{"formula": "HfThSi2O8", "sg": "I-4m2", "xc": "DFT (LDA)", "relative permittivity εr (electronic contribution, averaged over directions)": 3.895, "direction-averaged n(0)": 1.974, "optical anisotropy Δn (ne − no)": 0.056}
{"formula": "Sc2InN3", "sg": "Pmmm", "xc": "DFT-PBEsol", "remark": "doubtful", "relative permittivity εr (electronic contribution, averaged over directions)": 10.76, "direction-averaged n(0)": 3.281}